Calculated properties

Crystal, Space group, System, Theory, Remark, V/N [Å³/atom]
Hf2TaVS4Se4, C2/m, -, HSE06+D3(BJ), -, 21.0
Zn3In2O6, R3m, -1.5% biaxial strain in the (0001) plane, r²SCAN0, -, 12.3
rubidium radium fluoride RbRaF6, Pm-3, -1% uniaxial strain along [001], r²SCAN, -, 17.5
intermetallic Ta2CrTiMn2, C2/m, -, r²SCAN, doubtful, 14.7
HfW, P21/m, -, MACE-MPA-0 (machine-learned potential), -, 18.6
La2PdZnAs2O2, P-4m2, +1.6% uniaxial strain along [100], r²SCAN, -, 18.9
SrAsH, P21/m, -, PBEsol0+SOC, -, 21.6
Mg2C3, C2/m, +1.5% biaxial strain in the (100) plane, GGA-PBEsol, -, 10.9
Cs2SnBrCl3I2, Fmm2, +2% biaxial strain in the (100) plane, GGA-PBEsol, -, 36.2
intermetallic Co5Al3, Im-3m, -, LDA, doubtful, 10.7
intermetallic Ba2CuIn, Fm-3m, -, HSE, -, 36.2
Sr4NiPtZn2N2, I4/mmm, -, WC, -, 20.7
In6GaP4As3, R3m, -, SevenNet-l3i5 (machine-learned potential), -, 26.9
NaAgYInI6, R3, -1% biaxial strain in the (0001) plane, PET-MAD-S 1.6 (machine-learned potential), -, 39.1
intermetallic Ti5Rh3, Im-3m, -, GGA-PBEsol, -, 14.6
calcium cadmium fluoride CaCdF4, P4/mmm, 1 + 1 superlattice, r²SCAN+D4, -, 13.3
potassium gold chloride K5AuCl4, C2/m, -, PET-OMAD-S (machine-learned potential), -, 31.6
GaAlB2N4, Cm, -, SevenNet-l3i5 (machine-learned potential), -, 8.4
calcium cadmium zinc telluride Ca2CdZn3Te6, P3m1, -, r²SCAN, -, 34.2
Mg2Cd2STe3, Cm, -, HSE, -, 31.6
TiNH, F-43m, -, PET-OMat-S (machine-learned potential), -, 8.5
gold germanide Au5Ge, C2/m, -, BLYP, doubtful: it relaxed to a cell whose proportions differ from the given one's by over 8%, 19.3
In6TeS12, R-3, -, PET-OMat-S (machine-learned potential), doubtful: it relaxed to a cell whose proportions differ from the given one's by over 8%, 25.7
CdPb2S3, Immm, -, r²SCAN, -, 24.5
TaNbGe3As, Cm, -, GGA-PBEsol, -, 17.3
lanthanum rhodium nickel boride LaRh2NiB, P4/mmm, -, vdW-DF3-opt2, -, 14.8
barium aluminum tantalate, P4/mmm, -, SCAN+rVV10, -, 12.7
Hg2ZnSSe2, Cm, -, HSE, -, 26.0
intermetallic FeRhCo4, Amm2, -, GGA-PBEsol, -, 11.2
CGeSi, C2/m, -, GGA-PBEsol, -, 14.2
Pd2InGa, P4/mmm, -, optB88-vdW, -, 17.0
titanium nickel germanide TiNiGe, P-62m, -, GGA-PBEsol, -, 13.5